First-principles data

[rVV10] InRhF6 [C2/m], sheet, 3 layers: electron affinity (EA) = 6.2 eV
[HSE] K2CdCl4 [C2/m], (100) surface, 17.2 Å thick: mean NN distance = 2.775 Å, slab thickness d between the centres of the outermost atoms = 15.10 Å, shortest interatomic distance d_min = 2.581 Å
[GGA-PBEsol] Fr2Li2ZnHgSe4 [C222]: average distance from Zn to its 4 nearest neighbors = 2.491 Å
[r²SCAN] xieite (FeCr2O4), neutral vacancy on the O sublattice (next to 3 Cr and 2 Fe), relative to the pure elements, supercell of 42 atoms (remark: doubtful: it includes the strain energy of another functional's geometry): defect formation enthalpy ΔHf = 4.4 eV
[PET-OMat-S+D3(BJ) (machine-learned potential)] W2AlGaSe8 [Cm]: Hill shear modulus = 31.60 GPa, VRH Young's modulus = 80.66 GPa, Γ-point frequency of the computational cell's topmost phonon branch = 336.9 cm^-1, excess enthalpy over a mechanical mixture of C2/m WAlSe4 and C2/m WGaSe4 = 1.210 meV per atom, ν (Hill average) = 0.276, vL (polycrystal) = 3.757 km s⁻¹
[PET-OMat-S+D3(BJ) (machine-learned potential)] Ga5Al3As2Sb6 [Pm], neutral Sb-on-Ga antisite (site 5 of 5), 32-atom cell, from the pure elements: defect formation enthalpy ΔHf = 1.4 eV
[PET-MAD-S 1.6 (machine-learned potential)] ordered PbSe0.25Te0.75 [C2/m], neutral vacancy on the Pb sublattice (site 2 of 5), relative to the pure elements, supercell of 48 atoms: defect formation enthalpy ΔHf = 0.8 eV
[r²SCAN] Hf2CBi [P6_3/mmc], (11-20) surface, 5.1 Å thick: work function φ = 4.0 eV
[r²SCAN] Zn5SSe3Te [R3m]: lattice constant a = 4.034 Å, c-axis lattice parameter = 49.39 Å
[HSE] Pd2SeS3 [Pc], sheet, 3 layers: computed band-gap energy = 1.1 eV
[PBEsol+D3(BJ)-ATM] URuSn [P31m], neutral Sn vacancy, 27-atom cell, from the pure elements (remark: doubtful: it includes the strain energy of another functional's geometry): defect formation enthalpy ΔHf = 1.6 eV
[r²SCAN] MgTi2Ga2 [P4/mbm], (100) surface, 3.5 Å thick: mean NN distance = 2.670 Å, slab thickness d between the centres of the outermost atoms = 2.353 Å, shortest interatomic distance d_min = 2.626 Å